Calculated properties

When B substituting for Si in MgCu2SiSe4 (Pmn21) (1 in 4) is calculated with r2SCAN, the lattice constant a is 7.853 Å, the lattice constant b is 6.744 Å, the lattice constant c is 6.481 Å, the mean distance from the doped site to its 4 nearest neighbours is 2.090 Å and the change in volume per atom is -2.318 %.